Simulation summary

NiIrMnTa (Pmmm) was studied in DFT (PBEsol), where its energy of formation equals -0.37 eV per atom.
Al2Ni2VTa (P-4m2) was studied in vdW-DF3-opt2, where its elastic constant C44 equals 75.02 GPa, its Poisson's ratio (Hill average) equals 0.285, its longitudinal speed of sound in a polycrystal equals 5.951 km/s, its transverse speed of sound in a polycrystal equals 3.262 km/s and its elastic Debye temperature equals 438.9 K.
Within DFT (r2SCAN), Au2BeSiSe4 (I-42m) (remark: doubtful: the gap is so narrow that the bands may be inverted) is found to have a mean electron mass of 0.06 electron masses.
Within DFT (r2SCAN), Ge3SiO8 (C2/m) is found to have a bulk modulus of 264 GPa.
LaCaNaBr6 (P3) was studied in DFT (r2SCAN), where its lattice constant a equals 8.019 Å, its lattice constant c equals 4.573 Å, its density equals 4.443 g/cm³, its mean distance to the nearest neighbour equals 3.058 Å, its shortest distance from Ca to its first shell of neighbours equals 3.112 Å and its longest distance from Ca to its first shell of neighbours equals 3.185 Å.
CsBe4P3 (P4/mmm) was studied in DFT (PBEsol), where its elastic constant C13 equals 25.63 GPa, its elastic constant C33 equals 89.86 GPa, its elastic constant C44 equals 40.19 GPa, its Poisson's ratio (Hill average) equals 0.189, its longitudinal speed of sound in a polycrystal equals 5.925 km/s and its transverse speed of sound in a polycrystal equals 3.668 km/s.
Hg2Li2RbCsTe4 (Cmm2) was studied in PET-MAD-S 1.6 (machine-learned potential), where its bulk modulus equals 15 GPa.
Within GAM, TiIr2In (Fm-3m) (remark: without LO-TO splitting) is found to have a top optical phonon of 223 cm⁻¹.